LaTh2 (Immm, orthorhombic) by DFT (r2SCAN) => magnetization M 0.00 μB per atom